Crystal	System	Method	Remark	Result
gaseous GaEt2	name: diethylgallium	G0W0@ωB97X-D3(BJ)//ωB97X-D3(BJ)	not checked against measurements	IE of occupied level 1, numbered from the top with degenerate levels merged 6.9 eV; IE of occupied level 2, numbered from the top with degenerate levels merged 8.9 eV; IE of occupied level 3, numbered from the top with degenerate levels merged 9.4 eV; IE of occupied level 4, numbered from the top with degenerate levels merged 11.9 eV; IE of occupied level 5, numbered from the top with degenerate levels merged 12.4 eV; IE of occupied level 6, numbered from the top with degenerate levels merged 12.8 eV
gaseous In(AsH3)	name: (arsine)indium	G0W0@ωB97X-D3(BJ)//ωB97X-D3(BJ)	not checked against measurements	IE of occupied level 1, numbered from the top with degenerate levels merged 5.2 eV; IE of occupied level 2, numbered from the top with degenerate levels merged 9.0 eV; IE of occupied level 3, numbered from the top with degenerate levels merged 9.4 eV; IE of occupied level 4, numbered from the top with degenerate levels merged 11.9 eV; IE of occupied level 5, numbered from the top with degenerate levels merged 12.3 eV; IE of occupied level 6, numbered from the top with degenerate levels merged 13.5 eV
gaseous tBuI	name: tert-butyl iodide	G0W0@ωB97X-D3(BJ)//ωB97X-D3(BJ)	-	IE of occupied level 1, numbered from the top with degenerate levels merged 9.3 eV; IE of occupied level 2, numbered from the top with degenerate levels merged 10.9 eV; IE of occupied level 3, numbered from the top with degenerate levels merged 12.5 eV; IE of occupied level 4, numbered from the top with degenerate levels merged 13.6 eV; IE of occupied level 5, numbered from the top with degenerate levels merged 14.2 eV; IE of occupied level 6, numbered from the top with degenerate levels merged 15.6 eV
gaseous BH(NH2)2	name: diaminoborane	G0W0@ωB97X-D3(BJ)//ωB97X-D3(BJ)	-	IE of occupied level 1, numbered from the top with degenerate levels merged 9.6 eV; IE of occupied level 2, numbered from the top with degenerate levels merged 11.6 eV; IE of occupied level 3, numbered from the top with degenerate levels merged 12.5 eV; IE of occupied level 4, numbered from the top with degenerate levels merged 14.9 eV; IE of occupied level 5, numbered from the top with degenerate levels merged 16.8 eV; IE of occupied level 6, numbered from the top with degenerate levels merged 17.6 eV
gaseous NbCl5(NMe3)	name: pentachloro(trimethylamine)niobium	G0W0@ωB97X-D3(BJ)//ωB97X-D3(BJ)	not checked against measurements	IE of occupied level 1, numbered from the top with degenerate levels merged 10.5 eV; IE of occupied level 2, numbered from the top with degenerate levels merged 10.9 eV; IE of occupied level 3, numbered from the top with degenerate levels merged 11.1 eV; IE of occupied level 4, numbered from the top with degenerate levels merged 12.0 eV; IE of occupied level 5, numbered from the top with degenerate levels merged 12.4 eV; IE of occupied level 6, numbered from the top with degenerate levels merged 13.1 eV
gaseous C2H4	name: ethylene	G0W0@ωB97X-D3(BJ)//ωB97X-D3(BJ)	-	IE of occupied level 1, numbered from the top with degenerate levels merged 10.6 eV; IE of occupied level 2, numbered from the top with degenerate levels merged 13.2 eV; IE of occupied level 3, numbered from the top with degenerate levels merged 15.0 eV; IE of occupied level 4, numbered from the top with degenerate levels merged 16.5 eV; IE of occupied level 5, numbered from the top with degenerate levels merged 19.7 eV
gaseous NiCl2(NMe3)	name: dichloro(trimethylamine)nickel	G0W0@ωB97X-D3(BJ)//ωB97X-D3(BJ)	not checked against measurements	IE of occupied level 1, numbered from the top with degenerate levels merged 10.0 eV; IE of occupied level 2, numbered from the top with degenerate levels merged 10.0 eV; IE of occupied level 3, numbered from the top with degenerate levels merged 10.4 eV; IE of occupied level 4, numbered from the top with degenerate levels merged 10.6 eV; IE of occupied level 5, numbered from the top with degenerate levels merged 11.0 eV; IE of occupied level 6, numbered from the top with degenerate levels merged 11.0 eV
gaseous HfCl3(OH)	name: trichloro(hydroxo)hafnium	G0W0@ωB97X-D3(BJ)//ωB97X-D3(BJ)	not checked against measurements	IE of occupied level 1, numbered from the top with degenerate levels merged 11.8 eV; IE of occupied level 2, numbered from the top with degenerate levels merged 12.0 eV; IE of occupied level 3, numbered from the top with degenerate levels merged 12.5 eV; IE of occupied level 4, numbered from the top with degenerate levels merged 12.6 eV; IE of occupied level 5, numbered from the top with degenerate levels merged 13.1 eV; IE of occupied level 6, numbered from the top with degenerate levels merged 13.7 eV
gaseous Cu(acac)(CO)	name: (acetylacetonato)(carbonyl)copper	G0W0@ωB97X-D3(BJ)//ωB97X-D3(BJ)	not checked against measurements	IE of occupied level 1, numbered from the top with degenerate levels merged 8.4 eV; IE of occupied level 2, numbered from the top with degenerate levels merged 8.5 eV; IE of occupied level 3, numbered from the top with degenerate levels merged 9.6 eV; IE of occupied level 4, numbered from the top with degenerate levels merged 10.1 eV; IE of occupied level 5, numbered from the top with degenerate levels merged 10.2 eV; IE of occupied level 6, numbered from the top with degenerate levels merged 10.4 eV
gaseous Zn(vinyl)2	name: divinylzinc	G0W0@ωB97X-D3(BJ)//ωB97X-D3(BJ)	-	IE of occupied level 1, numbered from the top with degenerate levels merged 9.8 eV
gaseous HfOF2	name: difluorooxohafnium	G0W0@ωB97X-D3(BJ)//ωB97X-D3(BJ)	not checked against measurements	IE of occupied level 1, numbered from the top with degenerate levels merged 11.2 eV; IE of occupied level 2, numbered from the top with degenerate levels merged 11.3 eV; IE of occupied level 3, numbered from the top with degenerate levels merged 11.5 eV; IE of occupied level 4, numbered from the top with degenerate levels merged 14.8 eV; IE of occupied level 5, numbered from the top with degenerate levels merged 15.2 eV; IE of occupied level 6, numbered from the top with degenerate levels merged 15.6 eV
gaseous Ru(CO)4(OH2)	name: aquatetracarbonylruthenium	G0W0@ωB97X-D3(BJ)//ωB97X-D3(BJ)	not checked against measurements	IE of occupied level 1, numbered from the top with degenerate levels merged 7.9 eV; IE of occupied level 2, numbered from the top with degenerate levels merged 9.7 eV; IE of occupied level 3, numbered from the top with degenerate levels merged 14.4 eV; IE of occupied level 4, numbered from the top with degenerate levels merged 14.7 eV; IE of occupied level 5, numbered from the top with degenerate levels merged 15.4 eV; IE of occupied level 6, numbered from the top with degenerate levels merged 15.8 eV
gaseous MoF5Cl	name: chloropentafluoromolybdenum	G0W0@ωB97X-D3(BJ)//ωB97X-D3(BJ)	not checked against measurements	IE of occupied level 1, numbered from the top with degenerate levels merged 13.0 eV; IE of occupied level 2, numbered from the top with degenerate levels merged 14.2 eV; IE of occupied level 3, numbered from the top with degenerate levels merged 15.3 eV; IE of occupied level 4, numbered from the top with degenerate levels merged 15.9 eV; IE of occupied level 5, numbered from the top with degenerate levels merged 16.4 eV; IE of occupied level 6, numbered from the top with degenerate levels merged 17.4 eV
gaseous BI2	name: boron diiodide	G0W0@ωB97X-D3(BJ)//ωB97X-D3(BJ)	not checked against measurements	IE of occupied level 1, numbered from the top with degenerate levels merged 8.2 eV; IE of occupied level 2, numbered from the top with degenerate levels merged 10.0 eV; IE of occupied level 3, numbered from the top with degenerate levels merged 10.2 eV; IE of occupied level 4, numbered from the top with degenerate levels merged 11.1 eV; IE of occupied level 5, numbered from the top with degenerate levels merged 11.4 eV; IE of occupied level 6, numbered from the top with degenerate levels merged 11.7 eV
gaseous PbH4	name: lead tetrahydride	G0W0@ωB97X-D3(BJ)//ωB97X-D3(BJ)	-	IE of occupied level 1, numbered from the top with degenerate levels merged 11.6 eV
gaseous Sn(CF3)	name: (trifluoromethyl)tin	G0W0@ωB97X-D3(BJ)//ωB97X-D3(BJ)	not checked against measurements	IE of occupied level 1, numbered from the top with degenerate levels merged 7.7 eV; IE of occupied level 2, numbered from the top with degenerate levels merged 10.0 eV; IE of occupied level 3, numbered from the top with degenerate levels merged 10.3 eV; IE of occupied level 4, numbered from the top with degenerate levels merged 14.1 eV; IE of occupied level 5, numbered from the top with degenerate levels merged 14.7 eV; IE of occupied level 6, numbered from the top with degenerate levels merged 14.9 eV
gaseous CoCp(vtms)	name: (cyclopentadienyl)(vinyltrimethylsilane)cobalt	G0W0@ωB97X-D3(BJ)//ωB97X-D3(BJ)	not checked against measurements	IE of occupied level 1, numbered from the top with degenerate levels merged 7.3 eV; IE of occupied level 2, numbered from the top with degenerate levels merged 7.6 eV; IE of occupied level 3, numbered from the top with degenerate levels merged 7.8 eV; IE of occupied level 4, numbered from the top with degenerate levels merged 8.0 eV; IE of occupied level 5, numbered from the top with degenerate levels merged 8.1 eV; IE of occupied level 6, numbered from the top with degenerate levels merged 8.3 eV
gaseous Hhfac	name: hexafluoroacetylacetone (enol)	G0W0@ωB97X-D3(BJ)//ωB97X-D3(BJ)	-	IE of occupied level 1, numbered from the top with degenerate levels merged 10.7 eV; IE of occupied level 2, numbered from the top with degenerate levels merged 11.6 eV; IE of occupied level 3, numbered from the top with degenerate levels merged 14.6 eV; IE of occupied level 4, numbered from the top with degenerate levels merged 15.4 eV; IE of occupied level 5, numbered from the top with degenerate levels merged 15.5 eV; IE of occupied level 6, numbered from the top with degenerate levels merged 15.8 eV
gaseous HfF2(OH)2	name: difluorodihydroxohafnium	G0W0@ωB97X-D3(BJ)//ωB97X-D3(BJ)	not checked against measurements	IE of occupied level 1, numbered from the top with degenerate levels merged 12.5 eV; IE of occupied level 2, numbered from the top with degenerate levels merged 12.7 eV; IE of occupied level 3, numbered from the top with degenerate levels merged 13.0 eV; IE of occupied level 4, numbered from the top with degenerate levels merged 14.3 eV; IE of occupied level 5, numbered from the top with degenerate levels merged 14.8 eV; IE of occupied level 6, numbered from the top with degenerate levels merged 14.9 eV
gaseous ScCp2H	name: bis(cyclopentadienyl)hydridoscandium	G0W0@ωB97X-D3(BJ)//ωB97X-D3(BJ)	not checked against measurements	IE of occupied level 1, numbered from the top with degenerate levels merged 8.6 eV; IE of occupied level 2, numbered from the top with degenerate levels merged 8.6 eV; IE of occupied level 3, numbered from the top with degenerate levels merged 9.0 eV; IE of occupied level 4, numbered from the top with degenerate levels merged 9.1 eV; IE of occupied level 5, numbered from the top with degenerate levels merged 9.2 eV; IE of occupied level 6, numbered from the top with degenerate levels merged 12.8 eV
gaseous Ni(C2H4)(CO)	name: carbonyl(ethylene)nickel	G0W0@ωB97X-D3(BJ)//ωB97X-D3(BJ)	not checked against measurements	IE of occupied level 1, numbered from the top with degenerate levels merged 7.3 eV; IE of occupied level 2, numbered from the top with degenerate levels merged 7.5 eV; IE of occupied level 3, numbered from the top with degenerate levels merged 7.9 eV; IE of occupied level 4, numbered from the top with degenerate levels merged 7.9 eV; IE of occupied level 5, numbered from the top with degenerate levels merged 11.0 eV; IE of occupied level 6, numbered from the top with degenerate levels merged 13.1 eV
gaseous HfS2	name: hafnium disulfide	G0W0@ωB97X-D3(BJ)//ωB97X-D3(BJ)	not checked against measurements	IE of occupied level 1, numbered from the top with degenerate levels merged 8.5 eV; IE of occupied level 2, numbered from the top with degenerate levels merged 9.3 eV; IE of occupied level 3, numbered from the top with degenerate levels merged 9.6 eV; IE of occupied level 4, numbered from the top with degenerate levels merged 9.8 eV; IE of occupied level 5, numbered from the top with degenerate levels merged 10.5 eV; IE of occupied level 6, numbered from the top with degenerate levels merged 19.4 eV
gaseous ZnF2	name: zinc difluoride	G0W0@ωB97X-D3(BJ)//ωB97X-D3(BJ)	-	IE of occupied level 1, numbered from the top with degenerate levels merged 14.0 eV
gaseous Ru(OH)2	name: dihydroxoruthenium	G0W0@ωB97X-D3(BJ)//ωB97X-D3(BJ)	not checked against measurements	IE of occupied level 1, numbered from the top with degenerate levels merged 9.0 eV; IE of occupied level 2, numbered from the top with degenerate levels merged 9.2 eV; IE of occupied level 3, numbered from the top with degenerate levels merged 9.7 eV; IE of occupied level 4, numbered from the top with degenerate levels merged 10.8 eV; IE of occupied level 5, numbered from the top with degenerate levels merged 11.1 eV; IE of occupied level 6, numbered from the top with degenerate levels merged 11.2 eV